Simulation summary

At the HSE06 (partly with r2SCAN force constants) + T-matrix and Boltzmann transport level, the Al_{Si} defect in 4H-carborundum (polytype 4H, site Si_h, q = -1, N_def = 1E20 cm^-3, carrier scattering excluded, direction-averaged) (remark: the same calculation in r2SCAN missed its lab check on dopants that give free carriers; the defect's scattering is probably a little low) shows a κph at T = 200 K of 860 W/m-K, a κph at T = 400 K of 273 W/m-K and a κph at T = 600 K of 162 W/m-K.

At the HSE06 (partly with r2SCAN force constants) + T-matrix and Boltzmann transport level, the gallium monovacancy (V_Ga) in monoclinic gallium sesquioxide (octahedrally coordinated Ga site, q = -3, defect density 1e20 cm⁻³, without phonon-carrier scattering, orientation-averaged) (remark: the same calculation in r2SCAN missed its lab check on dopants that give free carriers; the defect's scattering is probably a little low; a lower structure may have been missed; this charge state may not be the stable one) shows a κph at T = 200 K of 18.2 W/m-K, a κph at T = 400 K of 9.53 W/m-K and a κph at T = 600 K of 6.63 W/m-K.

At the HSE06 (partly with r2SCAN force constants) + T-matrix and Boltzmann transport level, Te on Si's site in diamond cubic Si (Fd-3m) (charge +2, no free-carrier scattering, 1e20 defects/cm³) (remark: the same calculation in r2SCAN missed its lab check on dopants that give free carriers) shows a κph at T = 200 K of 101 W/m-K, a κph at T = 400 K of 58.4 W/m-K and a κph at T = 600 K of 42.2 W/m-K.

At the r2SCAN + T-matrix and Boltzmann transport level, the Ta_{In} defect in ZB indium monophosphide (charge state 0, 2 unpaired spins, defect concentration 1e20 cm⁻³) (remark: this method missed its lab check; leaves out scattering by the defect's spin or reorientation) shows a κph at T = 200 K of 59.1 W/m-K, a κph at T = 400 K of 30.7 W/m-K and a κph at T = 600 K of 19.4 W/m-K.

According to HSE06 (partly with r2SCAN force constants) + T-matrix and Boltzmann transport, the Zn_{Al} defect in wurtzite aluminium nitride (charge state -1, free-carrier scattering neglected, defect concentration 1 × 10²⁰ cm⁻³, directionally averaged) (remark: the same calculation in r2SCAN missed its lab check on dopants that give free carriers; the defect's scattering is probably a little low) has a κph at T = 200 K of 254 W/m-K, a κph at T = 400 K of 126 W/m-K and a κph at T = 600 K of 87.2 W/m-K.

According to r2SCAN + T-matrix and Boltzmann transport, the K_{Ga} defect in α-gallium mononitride (charge state -2, free-carrier scattering neglected, defect concentration 1 × 10²⁰ cm⁻³, directionally averaged) (remark: this method missed its lab check on dopants that give free carriers; the defect's scattering is probably a little low) has a κph at T = 200 K of 129 W/m-K, a κph at T = 400 K of 76.7 W/m-K and a κph at T = 600 K of 57.3 W/m-K.

At the r2SCAN + T-matrix and Boltzmann transport level, the boron monovacancy (V_B) in boron nitride (F4̄3m) (charge state -3, free-carrier scattering neglected, defect concentration 1 × 10²⁰ cm⁻³) (remark: this method missed its lab check on dopants that give free carriers; the defect's scattering is probably a little low; a lower structure may have been missed; this charge state may not be the stable one) shows a κph at T = 200 K of 879 W/m-K, a κph at T = 400 K of 331 W/m-K and a κph at T = 600 K of 252 W/m-K.

According to r2SCAN + T-matrix and Boltzmann transport, the As_{Al} defect in alpha-aluminum(III) oxide (R3̄c) (q = -2, As relaxed off-site, no electron–phonon scattering, defect density 1e20 cm⁻³, isotropic average) (remark: this method missed its lab check on dopants that give free carriers; the defect's scattering is probably a little low) has a κph at T = 200 K of 40.3 W/m-K, a κph at T = 400 K of 19.6 W/m-K and a κph at T = 600 K of 13.8 W/m-K.